PBEsol+DMFT at 600 K with a fixed double counting, paramagnetic gives orthorhombic Ni-Pd compound NiPd₂ (space group Immm) (double counting: fixed, bands: pbesol, kelvin: 600) a paramagnet's gap by DMFT of 0.0 eV, a mass enhancement by DMFT of 1.90, an electronic heat capacity coefficient γ by DMFT, per formula unit of 33.7 mJ/(mol K²), a paramagnet's largest lasting local moment along one axis by DMFT of 0.70 μB and a largest instantaneous local moment along one axis by DMFT of 1.07 μB.